Calculated properties

Ru<sub>2</sub>WNbO<sub>8</sub> [Pmmm], point defect Vac<sub>Ru</sub><sup>0</sup> (site 2 of 2), 36-atom supercell, elemental reference states; LAK (remark: doubtful: it includes the strain energy of another functional's geometry); defect formation energy 2.1 eV
Hg<sub>2</sub>Cd<sub>2</sub>SeTe<sub>3</sub> [Amm2], point defect Se<sub>Hg</sub><sup>0</sup>, 32-atom supercell, elemental reference states; MACE-MPA-0 (machine-learned potential); defect formation energy 1.3 eV
In5Ga2Te5Se2 [P1], neutral In vacancy (site 2 of 5), 42-atom cell, from the pure elements; HSE06 (remark: doubtful: it includes the strain energy of another functional's geometry); defect formation energy -0.1 eV
NbTi<sub>2</sub>CN<sub>2</sub> [I4/mmm], point defect Vac<sub>C</sub><sup>0</sup>, 30-atom supercell, elemental reference states; PET-OMAD-S (machine-learned potential); defect formation energy 0.3 eV